Calculated properties

We ran PW6B95-D3(BJ)//ωB97X-D3(BJ) on the reactant complex of the gas-phase ligand exchange MoCp(CO)2(NO) + AlCl3 → MoCl(CO)2(NO) + AlCpCl2 (spin-zero state) (remark: not checked against measurements) and found that its enthalpy at 298 K relative to the separated reactants is -70.9 kJ/mol.

We ran PBEsol on LiTaO₃ (space group No. 161) (LiNbO₃-type phase, under pure shear stress on (011̄2) along [011̄1̄]) (remark: not checked against measurements; the crystal gives way abruptly) and found that its engineering shear strain at the peak stress is 14.9 %.

We ran ωB97X-D3(BJ) on gaseous 1-C4H8 (name: 1-butene) and found that its shortest C-H bond length is 1.084 Å, its longest C-H bond length is 1.097 Å, its shortest C-C bond length is 1.327 Å and its longest C-C bond length is 1.524 Å.

We ran r²SCAN on P42/nmc-phase HfO₂ with 12.5% Ce on the cation sublattice, dopants filling neighbouring cation planes one by one, the planes normal to the b axis of the polar phase (no external stress, supercell composition Hf₂₈Ce₄O₆₄) (remark: the tetragonal cell has distorted in this method) and found that its shortest edge of the pseudocubic cell is 5.113 Å, its middle edge of the pseudocubic cell is 5.146 Å and its longest edge of the pseudocubic cell is 5.226 Å.

We ran LDA on the polar Pca2₁ phase of Hf₀.₅Zr₀.₅O₂ with 18.8 cat.% Yb and compensating vacancies on 4.69% of O sites (σ = 0, Hf₁₃Zr₁₃Yb₆O₆₁ SQS (one configuration), monodomain, direction 1 = longest axis, direction 3 = +P defined from the fluorite structure) (remark: not checked against measurements; the polar phase is strongly distorted) and found that its piezoelectric constant d33 is -2.1 pm/V, its piezoelectric constant d31 is 6.1 pm/V, its piezoelectric constant d32 is -3.0 pm/V, its piezoelectric constant d15 is 5.5 pm/V, its piezoelectric constant d24 is 14.4 pm/V and its piezoelectric constant d33,f of a clamped film (along c) is -1.17 pm/V.

We ran transition-state theory on optB88-vdW//r2SCAN+rVV10 on the reaction [C4H9S]* + GaCl3 → Cl* + [C4H9S]GaCl2* at a full inhibitor layer of butanethiol (bound by BuSH → C4H9S* + ½ H2; 5.9 per nm²), less one molecule per cell, on bare Mo(110) (1.54 nm² cell, gas at 10 Pa) (remark: not checked against measurements; from a constrained structure, not a true saddle; the top may be a constrained point on the way into the layer; with estimated vibrations) and found that its log10 of the rate constant of the reaction from the adsorbed state in s⁻¹ (250 °C) is 7.1.

We ran BEEF-vdW on rev-vdW-DF2 geometries on an ordered monolayer of the carboxylic acid C19H38O2 (R-COOH → RCOO* + H*, R = octadecyl, H* on a surface anion) on bare (0001)-oriented α-Al₂O₃ substrate (surface density 5.11 molecules per nm², 1 in each cell) (remark: this kind of calculation missed its lab check; such changes were mostly too negative) and found that its change in work function on coating (the step in the vacuum level, with no band bending) is -0.33 eV.

When a Si–O defect pair (Si(C)–Oᵢ) in 4H-SiC (space group No. 186) (4H polytype, +2 charge state, C1 symmetry) is calculated with RPBE at r2SCAN's lattice, the mean distance from O to 3 Si neighbours (for the defect's O) is 1.749 Å and the bond length Si-O (the 2nd shortest at the defect) is 1.773 Å.

We ran ωB97M-V//r2SCAN+rVV10 on SiCl₂(ads) on β-Si₃N₄(0001), surface termination 6.0 NH₂/nm² + 6.0 NH/nm² (coverage 0.67 per nm², reacted: SiNH2Cl2 (with NH2 from the surface, on Si)) (remark: not checked against measurements; other products may be lower) and found that its reactive adsorption energy from the gas (negative if exothermic) is -1.72 eV.

When wurtzite Zn0.67Mg0.33O with Ga on 12.5% of the cation sites and compensating vacancies on 6.25% of the cation sites (stress-free, one quasi-random Zn23Mg16Ga6O48 cell, single domain) is calculated with LDA (remark: not checked against measurements), the piezoelectric constant e33 is 1.81 C/m², the piezoelectric constant e31 is -0.69 C/m², the piezoelectric constant e15 is -0.43 C/m² and the piezoelectric constant e31,f of a clamped film is -1.96 C/m².

We ran r²SCAN on an interstitial Al atom (Alᵢ) in cubic Dy₂O₃ (remark: the spin is unsure; a lower state may be missing) and found that its unpaired electrons (charge +3) is 0.0 and its unpaired electrons (charge +2) is 1.

We ran HSE06 ΔSCF on r2SCAN+rVV10 geometries on an N atom (in C8H21HfN2O; bonded to 2 C and Hf, and to Hf of the surface) of the adsorbed product of the step O-Hf(NEt2)3* + H2O → O-Hf(NEt2)2(OH)* + HNEt2 (earlier: Hf(NEt2)4 binds at O-H and loses NEt2 as HNEt2) on hydroxylated monoclinic HfO₂ (1̄11) facet with 2.3 terminal OH and 2.3 μ-OH groups per nm² (θ = 0.76 nm⁻²) (remark: not checked against measurements; the product may have lower forms) and found that its core-level N 1s binding-energy shift (relative to N bonded to 2 C and Hf in gaseous Hf(NEt2)4) is 0.60 eV.

When a Zn atom (bonded to 5 O; to 4 O without the defect; 3.89 Å from the defect) at interstitial H (charge -1; as a hydroxyl; nearest metals In at 2.6 Å, Zn at 2.6 Å, Ga at 3.0 Å, Ga at 3.0 Å and Ga at 3.1 Å) in amorphous InGaZnO4 of low density (5.24 g/cm³) is calculated with r²SCAN (remark: such values missed their lab check; a learned potential made the glass; metals trap two of the electrons, and in HSE06 such forms are almost never as stable as charge +1; the sign means little, as η is near 1), the quadrupole coupling C_Q of ⁶⁷Zn is -22.0 MHz and the field-gradient asymmetry η is 0.93.

When an In-on-B substitution (In(B)) in cubic BAs (uncharged) is calculated with PBEsol (remark: from a small supercell, whose images affect the defect strongly), the on-site force constant of In (in any direction) is 17.0 eV/Å².

We ran optB88-vdW//rev-vdW-DF2 on the reaction H2O* + O* → 2 OH* on Ru(10-11) (remark: not checked against measurements) and found that its reaction energy (each species adsorbed separately) is -0.21 eV.

We ran LAK on r2SCAN geometries on an H atom (neighbours In at 1.79 Å (which has 5 O); nearest O at 2.85 and 2.90 Å) at an O vacancy holding one H (charge +1; as H on metal; the missing O was bonded to 3 In; nearest metals In at 2.0 Å, In at 2.3 Å, In at 2.5 Å, Zn at 3.6 Å and In at 3.7 Å) in amorphous 3:1:2 indium-gallium-zinc oxide (remark: such values missed their lab check, which had only other elements; a learned potential made the glass) and found that its quadrupole coupling C_Q of ²H is 0.054 MHz and its field-gradient asymmetry η is 0.08.

When the reaction Ti(N(CH3)2)3(Cp)* → Ti(CH3NCH2)(N(CH3)2)2(Cp)* + H* on Si-terminated TiSi(210) (axes b < c < a) is calculated with harmonic transition-state theory on RPBE//rev-vdW-DF2, the log10 of the backward rate constant in s⁻¹ (300 °C, per site at unit coverages) is 8.6 and the log10 of the reaction probability per collision from the gas (300 °C) is -21.8.

We ran r²SCAN on a Zn atom (bonded to 5 O at 1.94 to 2.18 Å) in amorphous 2:2:1 indium-gallium-zinc oxide (quenched, defect-free, sample ID 2) (remark: such values missed their lab check; a learned potential made the glass) and found that its quadrupole coupling C_Q of ⁶⁷Zn is 13.0 MHz and its field-gradient asymmetry η is 0.74.

We ran LAK ΔSCF on r2SCAN geometries on the O atom (of those within 4 Å) whose 1s level changes most at an O vacancy (charge 0) in amorphous InGaO_x (In/Ga = 1/5) (remark: not checked against measurements; a learned potential made the glass; some sites include a lasting rearrangement of the glass) and found that its core-level O 1s binding-energy shift (relative to its element's mean in the defect-free film, mean over 8 sites) is 0.09 eV, its core-level O 1s binding-energy shift (relative to its element's mean in the defect-free film, lowest of 8 sites) is -0.62 eV, its core-level O 1s binding-energy shift (relative to its element's mean in the defect-free film, highest of 8 sites) is 0.66 eV, its scatter (1σ) of the core-level O 1s binding-energy shift (over 8 sites) is 0.49 eV, its core-level O 1s binding-energy shift (relative to its element's mean in the defect-free film, mean over the 4 sites where it's bonded to 3 Ga) is 0.36 eV and its core-level O 1s binding-energy shift (relative to its element's mean in the defect-free film, mean over the 3 sites where it's bonded to 1 In and 2 Ga) is -0.06 eV.

We ran HSE06 on r2SCAN geometries on a Ga atom (bonded to 4 O; 3.51 Å from the defect) at interstitial H (charge -1; as H on metal; nearest metals Zn at 1.7 Å, Zn at 1.9 Å, In at 2.2 Å, Zn at 2.7 Å and Ga at 3.5 Å) in amorphous In-Ga-Zn oxide (In:Ga:Zn = 1:1:2) (remark: such values missed their lab check; a learned potential made the glass; usually not the lowest form at this charge) and found that its quadrupole coupling C_Q of ⁷¹Ga is 17.1 MHz.

We ran transition-state theory with Eckart tunneling on ωB97M-V//ωB97X-D3(BJ) on the gas-phase abstraction SnCl2 + SiH3 → SnCl + SiH3Cl (remark: overstated, as the saddle lies below the reactants) and found that its log10 of the rate constant in cm³ molecule⁻¹ s⁻¹ (100 °C, high-pressure limit) is -9.5, its log10 of the rate constant in cm³ molecule⁻¹ s⁻¹ (200 °C, high-pressure limit) is -10.0, its log10 of the rate constant in cm³ molecule⁻¹ s⁻¹ (300 °C, high-pressure limit) is -10.5 and its log10 of the rate constant in cm³ molecule⁻¹ s⁻¹ (400 °C, high-pressure limit) is -10.9.

When gaseous GeBrI (name: bromoiodogermylene) is calculated with binary-encounter-Bethe (BEB) theory on Hartree-Fock orbitals with an ωB97M-V threshold (remark: not checked against measurements), the total electron-impact ionization cross section at 10 eV is 0.148 Å², the total electron-impact ionization cross section at 12 eV is 1.26 Å², the total electron-impact ionization cross section at 15 eV is 3.82 Å², the total electron-impact ionization cross section at 20 eV is 7.20 Å², the total electron-impact ionization cross section at 30 eV is 10.9 Å² and the total electron-impact ionization cross section at 50 eV is 12.9 Å².

We ran HSE06-D3(BJ)//r2SCAN+rVV10 on the etch reaction LaF3(s) + 2 THF(g) → LaF3(THF)2(g) of bulk LaF3 (space group P-3c1) (remark: only r2SCAN+rVV10 has a lab check's verdict) and found that its overall reaction energy per atom removed is 2.55 eV.

We ran rev-vdW-DF2 on atomic Cl adsorbed on Ir(111), with a quarter layer of O in fcc hollows (2×2) (coverage 0.98 per nm²) (remark: not checked against measurements) and found that its adsorption energy (negative if bound) is -2.99 eV and its adsorption energy (against half a free Cl2 molecule) is -1.57 eV.